Computed values

With hybrid DFT (HSE06), we obtain for LiSSbSe (Cc) a computed Eg (direct) of 0.22 eV.
With DFT (r2SCAN), we obtain for the (201) surface plane of RhIr3Si2 (rhodium iridium silicide) (P-4m2) a surface energy of 2.29 J/m².
With r²SCAN+rVV10, we obtain for MgAl2GeAs4 (I-4) a modulus of elasticity in shear of 36 GPa and a Young modulus of 92 GPa.
Calculations on intermetallic Ta2IrAl3 (P6_3/mmc) with DFT (r2SCAN) yield a K0 of 202 GPa.
Calculations on C2HfN2NbSc2 (Cmmm) with DFT (r2SCAN) yield a ρ of 7.42 g cm⁻³, an energy above the convex hull of competing phases of 48 meV atom⁻¹, a cohesive energy of the solid of 7.19 eV atom⁻¹ and a DOS at EF of 0.18 per eV per atom.
With r²SCAN+rVV10 with the RPA's correction, we obtain for V_Ge[0] in GeSiTe3 (P-31m) a germanium vacancy energy E_vac with the random-phase approximation (RPA) correction of 1.42 eV.
Calculations on the intermetallic FeAu (101) surface (P4/nmm) with DFT (r2SCAN) yield a surface energy of 1.35 J/m².
With DFT (r2SCAN), we obtain for He_i in Ge2S6Sc7 (Fm-3m) an E_bind (single He interstitial) of -0.36 eV, a ΔV_rel(He_i) of 2.8 Å3 and a change in total magnetization of the cell upon insertion of one He atom of 0.00 μ_B.
Calculations on the As32Si8Sn7TiZn16 (112) surface (P-4) with DFT (r2SCAN) (remark: may be polar) yield a surface energy of 0.80 J/m².
With the study of adsorption in HSE06+D4 (starting from r²SCAN's structures), we obtain for the (10-12) surface plane of LiBaP (lithium barium phosphide) (P6_3/mmc) (slab: large) an energy of adsorption of CO from the D4-corrected HSE06 hybrid functional of -0.89 eV.
Calculations on WMoO6 (tungsten molybdenum oxide) (Pc) with DFT (r2SCAN) yield an electron polaron level depth (E_CBM − ε_pol) of 0.92 eV and an energy gain on self-trapping of an excess electron of 0.19 eV.
With DD-RSH-CAM with spin-orbit coupling, we obtain for bismuth triborate (BiB3O6) (C2) a computed Eg^dir − Eg (DD-RSH-CAM) of 0.44 eV.